Computed values

Formula	Symmetry	Case	Method	Remark	Segregation energy to the dislocation for charge state +1, sign chosen so that positive means attraction [eV]	Segregation energy to the dislocation for charge state +2, sign chosen so that positive means attraction [eV]	Segregation energy to the dislocation for charge state 0, sign chosen so that positive means attraction [eV]
silicon (Si)	Fd-3m, no. 227	interstitial vanadium atom at a 90° Shockley partial dislocation, Burgers vector 1/6⟨112⟩, line along ⟨110⟩, glide plane (111), core structure: glide set, with the double-period reconstruction, one defect per 15.4 Å of line	HSE06 on r2SCAN geometries	the same calculation in r2SCAN missed its lab check	0.43	0.26	0.44